DFT results

pyrite-type magnesium ditelluride (temperature: 600, bands: hse06, doping: 21) was studied in Boltzmann transport with scattering in proportion to the density of states (r²SCAN's bands fitted to HSE06's, with spin-orbit coupling), where its thermoelectric power for 10²¹ electrons/cm³ at 600 K assuming a relaxation time inversely proportional to the density of states equals -18 μV K⁻¹ and its thermopower at 600 K for hole doping of 10²¹ cm⁻³ in the DOS scattering model equals 65 μV K⁻¹.
Within DFT (r2SCAN), orthorhombic CaTi$_{2}$O$_{4}$ (Cmcm, No. 63) is found to have a density of 4.44 g/cm^3, an energy relative to the most stable decomposition products of 32 meV/atom, a cohesive energy E$_{c}$ of 6.49 eV atom⁻¹ and a total density of states (TDOS) at E$_{F}$ of 0.39 per eV per atom.
Within G0W0 from r²SCAN, Cs2Au3 (Immm) (start: r²SCAN) is found to have a Z(E$_{F}$) from r2SCAN-based G0W0 of 0.73, a band narrowing at E$_{F}$ from r2SCAN to G0W0 of -2 % and an occupied quasiparticle bandwidth from one-shot GW on r2SCAN of 7.03 eV.
Within HSE06+D3, BaCdZnSb2 (Pnma) is found to have a calculated band gap of 0.4 eV.
Within r²SCAN, Reuss's bound at 300 K, orthorhombic barium cerium oxide (Pnma, No. 62) is found to have a bulk modulus (Reuss bound) at 300 K calculated with r²SCAN of 115.2 GPa.
Within DFT-PBEsol, the (113) facet of tetragonal LiCaZn$_{3}$Al$_{4}$ (P4/mmm, No. 123) is found to have a surface energy γ of 1.0 J/m².
rhombohedral NaSn$_{2}$As$_{2}$ (R$\bar{3}$m, No. 166) (wavelength: 633, thickness: 10) was studied in r²SCAN+rVV10, where its a* equals -2, its b* equals 0.0, its CIELAB chroma C*$_{ab}$ equals 2, its solar absorptance α$_{s}$ (flat surface) equals 59 %, its visible light transmission (VLT) at 10 nm film thickness equals 30 % and its photon-energy span of the hyperbolic band equals 0.06 eV.
BaCaAg10 (P6/mmm) was studied in DFT-PBEsol, where its calculated band gap equals 0.0 eV.
PbBiMnO4 (P21/c) (temperature: 300) was studied in r²SCAN+U (remark: without scattering by spins), where its lattice thermal conductivity along the most conductive direction at 300 K (BTE, r2SCAN+U) equals 1.61 W/(m K), its r2SCAN+U BTE mean phonon thermal conductivity at 300 K neglecting phonon-isotope scattering equals 1.10 W/(m K), its κ$_{L}$ along a at 300 K (BTE, r2SCAN+U) equals 0.82 W/(m K), its b-axis lattice thermal conductivity κ$_{l}$ at T = 300 K from Boltzmann transport theory at the r²SCAN+U level equals 0.89 W/(m K) and its lattice thermal conductivity along the c axis at 300 K (BTE, r2SCAN+U) equals 1.60 W/(m K).
tetragonal CdSi$_{7}$P$_{2}$ (I$\bar{4}$m2, No. 119) was studied in r²SCAN+rVV10, where its atomic volume equals 21 A^3/atom.
monoclinic BaWNF$_{5}$ (Cm, No. 8) was studied in hybrid DFT (HSE06), where its calculated min. direct gap equals 4.83 eV, its calculated band gap including spin-orbit coupling equals 4.71 eV, its density equals 5.69 g/cm^3 and its energy relative to the most stable decomposition products equals 50 meV/atom.
Within r²SCAN+U, the (11$\bar{2}$0) facet of rhombohedral tricalcium tungstate (R$\bar{3}$, No. 148) is found to have a surface energy γ of 1.0 J/m².